- MnLiTl2H6 [P-3m1, No. 164]: PBEsol C13 11.29 GPa, C33 66.61 GPa, C44 6.26 GPa, largest on-site spin moment 1.668 μB, polycrystalline Poisson's ratio ν (Hill average) 0.304, polycrystalline longitudinal sound velocity 2.225 km s⁻¹
- AuNiTi2 [P4mm, No. 99]: PBEsol C13 136.3 GPa, C33 221.8 GPa, C44 94.42 GPa, polycrystalline Poisson's ratio ν (Hill average) 0.321, polycrystalline longitudinal sound velocity 5.019 km s⁻¹, transverse wave speed cT in a polycrystalline solid 2.575 km s⁻¹
- TlScGeCl6 [P312, No. 149]: PBEsol C13 13.68 GPa, C33 16.30 GPa, C44 8.05 GPa, polycrystalline Poisson's ratio ν (Hill average) 0.353, polycrystalline longitudinal sound velocity 2.819 km s⁻¹, transverse wave speed cT in a polycrystalline solid 1.344 km s⁻¹
- ThOI2 [R3m]: rVV10 C13 11.28 GPa, C33 41.77 GPa, C44 8.21 GPa, polycrystalline Poisson's ratio ν (Hill average) 0.306
- Li4SrBi2 [R-3m]: PBEsol C13 8.69 GPa, C33 59.25 GPa, C44 17.68 GPa, polycrystalline Poisson's ratio ν (Hill average) 0.176, polycrystalline longitudinal sound velocity 3.367 km s⁻¹, transverse wave speed cT in a polycrystalline solid 2.111 km s⁻¹
- InAuTe2 [I-42m, No. 121]: PBEsol C13 6.95 GPa, C33 27.18 GPa, C44 2.64 GPa, polycrystalline Poisson's ratio ν (Hill average) 0.331
- VTiSc2O6 [R3, No. 146]: PBEsol (remark: not the ground state) C13 137.5 GPa, C33 264.7 GPa, C44 92.66 GPa, largest on-site spin moment 1.826 μB, polycrystalline Poisson's ratio ν (Hill average) 0.319
- PdCr2Te6 [P-31m, No. 162]: rVV10 C13 29.70 GPa, C33 45.11 GPa, C44 15.74 GPa, largest on-site spin moment 2.783 μB, polycrystalline Poisson's ratio ν (Hill average) 0.327